Task: estimate the RPA, on RPBE's structures result for a (001) slab of W$_2$Si (P4/nmm, No. 129) (sites: 1).
Answer: RPA adsorption energy of NH$_3$ -0.70 eV

Q: What does RPA, on RPBE's structures give for a (001) slab of matlockite-type neodymium oxychloride (sites: 1)?
A: The RPA adsorption energy of NH$_3$ is -0.95 eV.